First-principles data

At the DFT (PBE) level, Nd2CrN3 (space group Immm) shows a compression modulus of 154 GPa.